DFT results

formula	symmetry	theory	surface energy γ [J/m²]
Au$_{2}$Mg$_{5}$Ba(100) surface	Immm	r2SCAN meta-GGA	0.76